Simulation summary

In₃Ga₂BAsSb₅ (space group Pmm2) by BEEF-vdW (remark: doubtful: it includes the strain energy of another functional's geometry) => energy of mixing from Ga2B4AsSb5 and Ga2In4AsSb5 in the Pmm2 structure 60.98 meV/atom